D022 vanadium trialuminide, +1% (001) biaxial strain; LAK; calculated band gap: 0.00 eV